Computed values

A Ga atom (bonded to 4 O at 1.82 to 1.89 Å) (the higher in coupling of 2 such) in low-density non-crystalline InGaZnO$_4$ (mass density 5.53 g/cm³) (defect-free, quenched sample 6) was studied in HSE06 on r²SCAN geometries (remark: such values missed their lab check; a learned potential made the glass), where its quadrupole coupling C_Q of ⁷¹Ga equals 14.6 MHz.